Calculated properties

FePm3O6 (Cmc21) was studied in r²SCAN+U, where its heat of formation equals -3.29 eV/atom.

Within r²SCAN, MgCd2P2 (P-3m1) is found to have a heat of formation of -0.32 eV/atom.

Al4Ru5Hf (P4/mmm) was studied in r²SCAN, where its heat of formation equals -0.72 eV/atom.

Within r²SCAN, Pa2Pb2O7 (Cmmm) is found to have a heat of formation of -2.92 eV/atom.

IrCdCl6 (C2) was studied in r²SCAN+rVV10, where its heat of formation equals -0.95 eV/atom.

AgHf2N (Cmcm) was studied in r²SCAN, where its heat of formation equals -1.00 eV/atom.

Within r²SCAN, VAlGd3S7 (P63) is found to have a heat of formation of -1.99 eV/atom.

Within r²SCAN+rVV10, C7H5CuN3O2 (Pnma) is found to have a heat of formation of -0.10 eV/atom.

Within r²SCAN, MnHfSi (Pnma) is found to have a heat of formation of -0.72 eV/atom.

CdCaKBr5 (C2/c) was studied in r²SCAN+rVV10, where its heat of formation equals -1.71 eV/atom.

Within r²SCAN+U, Ni2LaO4 (C2/c) is found to have a heat of formation of -1.97 eV/atom.

Be2MgBaCl8 (R-3) was studied in r²SCAN, where its heat of formation equals -2.08 eV/atom.

AlRhCoHf (F-43m) was studied in r²SCAN, where its heat of formation equals -0.82 eV/atom.

IrBaK2O5 (Immm) was studied in r²SCAN, where its heat of formation equals -1.70 eV/atom.

Within r²SCAN+U, Mo2GdFrO8 (P-3m1) is found to have a heat of formation of -2.49 eV/atom.

Within r²SCAN+rVV10, C10H22Cl6Ga2Se2 (P-1) is found to have a heat of formation of -0.41 eV/atom.

Within r²SCAN, Ga3Rh2Sr (P6/mmm) is found to have a heat of formation of -0.63 eV/atom.

C18H20CuN6O8 (P-1) was studied in r²SCAN+rVV10, where its heat of formation equals -0.36 eV/atom.

Within r²SCAN, Cd2OsH6 (Fm-3m) is found to have a heat of formation of 0.00 eV/atom.

Ca8P5Se (I-4) was studied in r²SCAN, where its heat of formation equals -1.45 eV/atom.

Within r²SCAN, Ga2MnCr3 (P4mm) is found to have a heat of formation of -0.09 eV/atom.

Y8SeS3 (R-3m) was studied in r²SCAN+rVV10, where its heat of formation equals -1.45 eV/atom.

TaAlCd2O6 (P21/c) was studied in r²SCAN, where its heat of formation equals -2.45 eV/atom.

Within r²SCAN, Na5H7S4O18 (P-1) is found to have a heat of formation of -1.59 eV/atom.

Within r²SCAN+rVV10, PbFCl-type CaBrF (P4/nmm) is found to have a heat of formation of -3.34 eV/atom.

Within r²SCAN, CrWTa4 (P4/mmm) is found to have a heat of formation of 0.00 eV/atom.

Sn2Rh2Ba3 (Pbcm) was studied in r²SCAN, where its heat of formation equals -0.62 eV/atom.

Within r²SCAN, Na2YMoO8P (Ibca) is found to have a heat of formation of -2.71 eV/atom.

NaCu4Sb2 (R-3m) was studied in r²SCAN, where its heat of formation equals -0.12 eV/atom.

Within r²SCAN+rVV10, PdBaCl6 (C2/c) is found to have a heat of formation of -1.54 eV/atom.

Within r²SCAN, Ga4IrNiY2 (Amm2) is found to have a heat of formation of -0.77 eV/atom.

Pu2ScCaO8 (Pmmn) was studied in r²SCAN, where its heat of formation equals -3.13 eV/atom.